| formula | symmetry | case | functional | remark | result |
|---|---|---|---|---|---|
| amorphous In-Ga oxide (In:Ga = 1:1) | - | Ga atom (with a share of the trapped electrons; neighbours O at 1.88, 1.93, 2.01 and 2.31 Å; nearest metal Ga at 2.45 Å; 2.81 Å from the defect) at an O vacancy holding one H (charge -1; as H on metal; the missing O was bonded to 2 In and 2 Ga; nearest metals Ga at 2.3 Å, In at 2.3 Å, Ga at 2.5 Å, In at 2.7 Å and Ga at 2.8 Å) | LAK ΔSCF on r2SCAN geometries | not checked against measurements; a learned potential made the glass; it may ionize in a larger cell; metals trap two of the electrons, and in HSE06 such forms are almost never as stable as charge +1; without the cell's charged background, about 0.2 eV higher per unit of positive charge | Ga 2p chemical shift in binding energy, referenced to the average of all Ga sites in the defect-free film -1.24 eV |
| zinc-blende GaSb | F-43m | Sc on Ga's site, charge 0, atom: Ga with 4 Sb at 2.64 to 2.66 Å, 4.4 Å from the defect | PBEsol ΔSCF on r2SCAN geometries | such values missed their lab check, which had only other elements; one k-point can split like atoms by about 0.3 eV | Ga 2p XPS chemical shift relative to the defect-free host 0.00 eV |
| amorphous gallium zinc oxide with an atomic Ga:Zn ratio of 1:2 | - | Ga atom (with a share of the trapped electrons; neighbours O at 1.83, 1.90 and 1.91 Å; nearest metal Ga at 2.48 Å; 1.43 Å from the defect) at an O vacancy (charge 0; the missing O was bonded to 3 Ga; nearest metals Ga at 1.4 Å, Ga at 1.7 Å, Ga at 2.4 Å, Zn at 3.4 Å and Zn at 3.7 Å) | r2SCAN ΔSCF | not checked against measurements; a learned potential made the glass; includes a lasting rearrangement of the glass | Ga 2p chemical shift in binding energy, referenced to the average of all Ga sites in the defect-free film -0.15 eV |
| amorphous In-Ga-Zn oxide (In:Ga:Zn = 1:3:6) | - | Ga atom (with a share of the trapped electrons; neighbours O at 1.89, 1.90 and 2.04 Å; nearest metal Zn at 2.61 Å; 1.52 Å from the defect) at an O vacancy (charge 0; the missing O was bonded to 2 Ga and 2 Zn; nearest metals Ga at 1.5 Å, Zn at 1.6 Å, Zn at 2.3 Å, Ga at 2.7 Å and Ga at 3.5 Å) | LAK ΔSCF on r2SCAN geometries | not checked against measurements; a learned potential made the glass | Ga 2p chemical shift in binding energy, referenced to the average of all Ga sites in the defect-free film -0.12 eV |
| amorphous indium gallium oxide with an atomic In:Ga ratio of 1:2 | - | Ga atom (neighbours O at 1.82, 1.83, 1.84 and 1.97 Å; nearest metal Ga at 3.07 Å; 2.31 Å from the defect) at interstitial H (charge +1; as a hydroxyl; nearest metals Ga at 2.3 Å, In at 2.6 Å, In at 2.6 Å, Ga at 2.7 Å and Ga at 2.7 Å) | LAK ΔSCF on r2SCAN geometries | not checked against measurements; a learned potential made the glass; without the cell's charged background, about 0.2 eV higher per unit of positive charge | Ga 2p chemical shift in binding energy, referenced to the average of all Ga sites in the defect-free film 0.17 eV |
| amorphous In-Ga-Zn-O (In:Ga:Zn = 1:3:2) | - | Ga atom (with a share of the trapped electrons; neighbours O at 1.88, 1.90 and 2.03 Å; nearest metal Zn at 2.47 Å; 1.57 Å from the defect) at an O vacancy with one H 3.9 Å away (charge -1; as H on metal; the missing O was bonded to 1 Ga and 3 Zn; the metals nearest to the vacant site are Ga at 1.6 Å, Zn at 1.6 Å, Ga at 2.0 Å, Ga at 3.2 Å and Ga at 3.3 Å) | HSE06 ΔSCF on r2SCAN geometries | not checked against measurements; a learned potential made the glass; it may ionize in a larger cell; metals trap two of the electrons, and in HSE06 such forms are almost never as stable as charge +1; without the cell's charged background, about 0.2 eV higher per unit of positive charge | Ga 2p chemical shift in binding energy, referenced to the average of all Ga sites in the defect-free film -0.89 eV |
| zinc-blende GaP | - | O-H pair (O_{P}–H_{i}), charge +2, atom: Ga with 1 O at 2.06 Å and 3 P at 2.32 to 2.38 Å, 2.1 Å from the defect | PBEsol ΔSCF on r2SCAN geometries | such values missed their lab check, which had only other elements; one k-point can split like atoms by about 0.3 eV | Ga 2p XPS chemical shift relative to the defect-free host 0.91 eV |
| a-Al2O3 on a-InGaZnO4 | - | Ga atom (bonded to 4 O at 1.82 to 1.90 Å; 3.4 Å from the defect's centre; 1.2 Å into the amorphous InGaZnO4 from the interface) at an O vacancy with added H (charge +3; 0.4 Å into the amorphous InGaZnO4 from the interface) in a stack | r2SCAN ΔSCF on HSE06 geometries | atoms' shifts narrowly missed their lab check; one small model of the interface; includes a wider rearrangement of the stack; an unsure alignment; atoms move off their sites; the passivant doesn't stay bonded at the defect | Ga 2p binding energy shift relative to the average inside the defect-free amorphous InGaZnO4 1.00 eV |
| amorphous gallium zinc oxide with an atomic Ga:Zn ratio of 5:1 | - | Ga atom (neighbours O at 1.83, 1.83, 1.84 and 1.85 Å; nearest metal Ga at 3.03 Å; 2.19 Å from the defect) at an O vacancy (charge +2; the missing O was bonded to 3 Ga; nearest metals Ga at 2.0 Å, Ga at 2.2 Å, Ga at 2.2 Å, Ga at 3.1 Å and Ga at 3.6 Å) | LAK ΔSCF on r2SCAN geometries | not checked against measurements; a learned potential made the glass; without the cell's charged background, about 0.2 eV higher per unit of positive charge | Ga 2p chemical shift in binding energy, referenced to the average of all Ga sites in the defect-free film 0.54 eV |
| GaN/SiO2 heterostructure formed on the polar surfaces of GaN | - | Ga atom (bonded to 1 F at 1.77 Å and 3 N at 1.93 to 1.96 Å; bonded to the added F; 0.8 Å into the GaN from the interface at the Ga face (0001) of GaN) at an O vacancy with added 2 F (charge 0; 0.9 Å into the amorphous SiO2 from the interface at the Ga face (0001) of GaN) in a stack | PBEsol ΔSCF on HSE06 geometries | atoms' shifts narrowly missed their lab check; one small model of the interface | E_B(Ga 2p, with defect) − E_B(Ga 2p, same atom without defect) -0.69 eV; initial-state term of ΔE_B(Ga 2p) relative to the same atom in the defect-free model -0.91 eV; final-state contribution to the Ga 2p core-level shift relative to the same atom without the defect 0.22 eV |
| amorphous In-Ga-Zn oxide (In:Ga:Zn = 1:4:1) | - | Ga atom (neighbours O at 1.84, 1.88, 1.93, 1.94 and 2.17 Å; nearest metal Zn at 2.90 Å; 2.62 Å from the defect) at interstitial H (charge +1; as a hydroxyl; nearest metals Zn at 2.5 Å, Ga at 2.5 Å, Ga at 2.6 Å, Zn at 2.6 Å and Ga at 2.7 Å) | r2SCAN ΔSCF | not checked against measurements; a learned potential made the glass; without the cell's charged background, about 0.2 eV higher per unit of positive charge | Ga 2p chemical shift in binding energy, referenced to the average of all Ga sites in the defect-free film 0.23 eV |
| Al2O3/Al0.25Ga0.75N(0001) stack | - | Ga atom (bonded to 1 F at 1.83 Å and 3 N at 1.92 to 1.93 Å; bonded to the added F; 1.1 Å into the Al0.25Ga0.75N from the interface at the Ga face (0001) of Al0.25Ga0.75N) at a Ga dangling bond (backed by three N) with added F (charge 0; 0.2 Å into the Al0.25Ga0.75N from the interface at the Ga face (0001) of Al0.25Ga0.75N) in a stack | HSE06 ΔSCF | atoms' shifts narrowly missed their lab check; one small model of the interface; the glass has partly ordered | E_B(Ga 2p, with defect) − E_B(Ga 2p, same atom without defect) 0.73 eV |
| amorphous Ga2O3 | - | Ga atom (neighbours O at 1.91, 1.91, 1.95, 1.96, 1.98 and 2.29 Å; nearest metal Ga at 2.88 Å; 2.48 Å from the defect) at interstitial H (charge +1; as a hydroxyl; nearest metals Ga at 2.4 Å, Ga at 2.5 Å, Ga at 2.5 Å, Ga at 2.6 Å and Ga at 3.0 Å) | HSE06 ΔSCF on r2SCAN geometries | not checked against measurements; a learned potential made the glass; without the cell's charged background, about 0.2 eV higher per unit of positive charge | Ga 2p chemical shift in binding energy, referenced to the average of all Ga sites in the defect-free film -0.22 eV |
| amorphous gallium zinc oxide with an atomic Ga:Zn ratio of 2:1 | - | Ga atom (with a share of the trapped electrons; neighbours O at 1.90, 1.92 and 1.93 Å; nearest metal Ga at 2.42 Å; 1.61 Å from the defect) at an O vacancy with one H 3.6 Å away (charge -1; as H on metal; the missing O was bonded to 2 Ga and 1 Zn; the metals nearest to the vacant site are Ga at 1.5 Å, Ga at 1.6 Å, Zn at 2.1 Å, Ga at 3.2 Å and Ga at 3.2 Å) | HSE06 ΔSCF on r2SCAN geometries | not checked against measurements; a learned potential made the glass; metals trap two of the electrons; includes a lasting rearrangement of the glass; without the cell's charged background, about 0.2 eV higher per unit of positive charge | Ga 2p chemical shift in binding energy, referenced to the average of all Ga sites in the defect-free film -0.59 eV |
| amorphous In-Ga oxide (In:Ga = 1:5) | - | Ga atom (neighbours O at 1.79, 1.80, 1.85 and 1.95 Å; nearest metal Ga at 2.73 Å; 2.97 Å from the defect) at interstitial H (charge +1; as a hydroxyl; nearest metals Ga at 2.4 Å, In at 2.6 Å, Ga at 2.7 Å, Ga at 2.9 Å and Ga at 3.0 Å) | r2SCAN ΔSCF | not checked against measurements; a learned potential made the glass; without the cell's charged background, about 0.2 eV higher per unit of positive charge | Ga 2p chemical shift in binding energy, referenced to the average of all Ga sites in the defect-free film 0.03 eV |
| periclase (MgO) | - | Ga-Ga pair (Ga_{Mg}–Ga_{Mg}), charge 0, atom: Ga with 6 O at 2.23 to 2.39 Å, part of the defect | HSE06 ΔSCF on r2SCAN geometries | such values missed their lab check, which had only other elements | Ga 2p BE shift referenced to the gallium-on-magnesium defect with charge +1 -2.39 eV |
| 4H-SiC | P63mc | F on C's site next to Ga on Si's site, 4H polytype, charge 0, on the Si site with 4 C at 1.89 to 1.90 Å and the C site with 4 Si at 1.89 Å, atom: Ga with 3 C at 1.94 to 1.95 Å and 1 F at 2.07 Å, part of the defect | HSE06 ΔSCF on r2SCAN geometries | such values missed their lab check, which had only other elements | Ga 2p BE shift referenced to the gallium-on-silicon defect with charge -1 1.29 eV |
| amorphous In-Ga-Zn-O (In:Ga:Zn = 3:2:1) | - | Ga atom (with a share of the trapped electrons; neighbours O at 1.92, 1.95 and 2.04 Å; nearest metal In at 2.70 Å; 4.02 Å from the defect) at interstitial H (charge -1; as a hydroxyl; nearest metals Ga at 2.3 Å, In at 2.3 Å, In at 2.6 Å, In at 2.9 Å and Ga at 2.9 Å) | r2SCAN ΔSCF | not checked against measurements; a learned potential made the glass; it may ionize in a larger cell; metals trap two of the electrons, and in HSE06 such forms are almost never as stable as charge +1; without the cell's charged background, about 0.2 eV higher per unit of positive charge | Ga 2p chemical shift in binding energy, referenced to the average of all Ga sites in the defect-free film -0.76 eV |
| amorphous In-Ga-Zn-O (In:Ga:Zn = 4:2:3) | - | Ga atom (with a share of the trapped electrons; neighbours O at 1.90, 1.94 and 1.99 Å; nearest metal Zn at 2.68 Å; 1.66 Å from the defect) at an O vacancy holding one H (charge -1; as H on metal; the missing O was bonded to 1 In, 1 Ga and 2 Zn; nearest metals Zn at 1.6 Å, Ga at 1.7 Å, Zn at 2.0 Å, In at 2.6 Å and Zn at 3.2 Å) | LAK ΔSCF on r2SCAN geometries | not checked against measurements; a learned potential made the glass; it may ionize in a larger cell; metals trap two of the electrons, and in HSE06 such forms are almost never as stable as charge +1; without the cell's charged background, about 0.2 eV higher per unit of positive charge | Ga 2p chemical shift in binding energy, referenced to the average of all Ga sites in the defect-free film -0.53 eV |
| Al0.25Ga0.75N/Si3N4 heterostructure formed on the polar surfaces of Al0.25Ga0.75N | - | Ga atom (bonded to 4 N at 1.94 to 1.96 Å; 4.3 Å from the defect's centre; 5.9 Å into the Al0.25Ga0.75N from the interface at the metal face (0001) of Al0.25Ga0.75N) at interstitial H (charge +1; 3.9 Å into the Al0.25Ga0.75N from the interface at the metal face (0001) of Al0.25Ga0.75N) in a stack | r2SCAN ΔSCF on HSE06 geometries | atoms' shifts narrowly missed their lab check; one small model of the interface | E_B(Ga 2p, with defect) − E_B(Ga 2p, same atom without defect) 0.27 eV |
| amorphous In-Ga-Zn-O (In:Ga:Zn = 2:3:1) | - | Ga atom (neighbours O at 1.80, 1.87, 1.87 and 1.88 Å; nearest metal Ga at 3.15 Å; 2.41 Å from the defect) at interstitial H (charge +1; as a hydroxyl; nearest metals Zn at 2.3 Å, Zn at 2.4 Å, Ga at 2.4 Å, Ga at 2.5 Å and In at 3.0 Å) | r2SCAN ΔSCF | not checked against measurements; a learned potential made the glass; without the cell's charged background, about 0.2 eV higher per unit of positive charge | Ga 2p chemical shift in binding energy, referenced to the average of all Ga sites in the defect-free film 0.39 eV |
| amorphous In-Ga-Zn-O (In:Ga:Zn = 1:2:1) | - | Ga atom (neighbours O at 1.88, 1.89, 1.89, 1.92 and 2.24 Å; nearest metal Zn at 2.92 Å; 2.38 Å from the defect) at interstitial H (charge +1; as a hydroxyl; nearest metals Ga at 2.4 Å, Ga at 2.4 Å, Zn at 2.6 Å, Zn at 2.7 Å and In at 2.8 Å) | r2SCAN ΔSCF | not checked against measurements; a learned potential made the glass; without the cell's charged background, about 0.2 eV higher per unit of positive charge | Ga 2p chemical shift in binding energy, referenced to the average of all Ga sites in the defect-free film 0.48 eV |
| bixbyite In2O3 | - | Ga-Zr pair (Ga_{In}–Zr_{In}), charge +1, on the In site with 6 O at 2.18 Å and the In site with 6 O at 2.13 to 2.23 Å, atom: Ga with 6 O at 2.02 to 2.11 Å, part of the defect | r2SCAN ΔSCF | such values missed their lab check, which had only other elements | Ga 2p BE shift referenced to the gallium-on-indium defect with charge 0 0.33 eV; initial-state Ga 2p binding-energy shift with respect to the Ga_In defect with charge 0 0.32 eV; final-state component of the Ga 2p CLS (vs. Ga_In with q = 0) 0.01 eV |